Calculated properties

According to DFT (PBE), Fe3CoPt3Ni5 (Pmm2, #25) (ε_biax = -0.75% in the (001) plane) has a magnetic moment per atom of 1.25 μB per atom.